Calculated properties

At the r2SCAN+rVV10, against HSE06's band edges level, Te-site As in B8 MgTe shows a defect acceptor level above the valence band edge of 0.15 eV, a distance of the deepest charge transition level from the closer band edge of 0.15 eV, a defect luminescence band maximum of 0.93 eV and a classical carrier capture barrier ΔE<sub>b</sub> of 0.50 eV.
According to r2SCAN+rVV10, monoclinic Gd<sub>2</sub>Os (P2<sub>1</sub>/m, monoclinic) has a density ρ of 11.67 g cm⁻³, a decomposition energy (negative if stable) of 58 meV/atom, a cohesive energy of 5.84 eV/atom and an electronic DOS g(E<sub>F</sub>) of 0.62 per eV per atom.
At the HSE level, monoclinic Zn<sub>2</sub>As<sub>2</sub>O<sub>7</sub> (C2/m, monoclinic) shows a calculated direct band gap of 4.64 eV and a calculated band gap including spin-orbit coupling of 4.16 eV.
According to HSE, tetragonal KCuZnTe<sub>2</sub> (I-4m2, tetragonal) has a calculated direct band gap of 1.94 eV and a calculated band gap including spin-orbit coupling of 1.64 eV.
According to r²SCAN, orthorhombic KBi<sub>2</sub>CuS<sub>4</sub> (Cmc2<sub>1</sub>, orthorhombic) has a density ρ of 5.41 g cm⁻³, a decomposition energy (negative if stable) of 1 meV/atom and a cohesive energy of 3.29 eV/atom.
According to r2SCAN+rVV10, tetragonal Ga<sub>2</sub>AsSe (P4/mmm, tetragonal) has a cell volume per atom of 19.2 Å³ per atom.
According to r2SCAN+rVV10, rhombohedral Cd<sub>3</sub>In<sub>2</sub>Se<sub>6</sub> (R3, rhombohedral) has a calculated band-gap energy of 1.18 eV.
According to RPBE, the (10-1) face of monoclinic Ca<sub>2</sub>RhIrO<sub>6</sub> (C2/m, monoclinic) has a *OOH adsorption energy ΔE from RPBE of 3.25 eV.
According to G0W0@r2SCAN (with r2SCAN's spin-orbit coupling added), orthorhombic Rb<sub>2</sub>AuSb (Cmcm, orthorhombic) has a calculated G0W0+SOC direct band gap of 2.01 eV and a calculated offset of the smallest direct gap above the band gap in G0W0 with SOC of 0.00 eV.
At the r²SCAN level, the (201) face of monoclinic Lu<sub>4</sub>Ni<sub>2</sub>PbGe<sub>4</sub> (C2/m, monoclinic) (ISPIN = 1) shows a vacuum work function of 3.29 eV.
According to a learned potential, on slabs that it relaxed and DFT didn't, Sc2MgHf (P4/mmm) has a ⟨γ⟩_Wulff (MLIP-relaxed slabs, not DFT-relaxed) of 1.38 J m⁻², a percentage area of the dominant form in the equilibrium habit, from slabs optimised with a machine-learned interatomic potential and not DFT of 24 %, an equilibrium morphology flatness from MLFF-optimised slabs without DFT re-optimisation of 1.23, a Wulff shape elongation (MLIP-relaxed slabs, no DFT relaxation) of 1 and a Wulff particle sphericity Ψ (surface slabs relaxed by a machine-learning force field, not DFT) of 0.95.
At the r²SCAN level, the (111) face of orthorhombic Ba<sub>4</sub>CaCrSi<sub>8</sub>B<sub>4</sub>O<sub>28</sub> (Fmm2, orthorhombic) (remark: perhaps lowered by a distortion) shows a surface energy per unit area of 1.04 J m⁻².
At the HSE level, orthorhombic Sr<sub>2</sub>CeO<sub>4</sub> (Pbam, orthorhombic) shows a calculated direct band gap of 4.27 eV.
According to r2SCAN+rVV10, the (211) face of tetragonal ordered AgIn<sub>0.5</sub>Al<sub>0.5</sub>Te<sub>2</sub> (I-4, tetragonal) has a surface energy per unit area of 0.51 J m⁻².
According to the study of a defect (r2SCAN, along one configuration coordinate), Al-site Cu in cubic ordered In<sub>0.25</sub>Al<sub>0.75</sub>As (P-43m, cubic) has a defect luminescence FWHM at room temperature of 0.22 eV and a Huang–Rhys parameter S of the defect center of 5.8.
At the r2SCAN+rVV10 level, trigonal SnB<sub>2</sub>O<sub>3</sub>F<sub>2</sub> (P31m, trigonal) shows a vertical energy gap from the conduction band edge to the next band up of 1.42 eV, a closest approach in energy of the top valence band to the next lower band around the VBM of 1.65 eV, a hole effective mass in the lightest direction of 1.04 m0, a m<sub>h</sub>* along the heaviest direction of 2.61 m0, a magnitude of the exchange splitting of the valence band edge of 0.00 eV and a splitting between the top two valence bands at the VBM of 1.91 eV.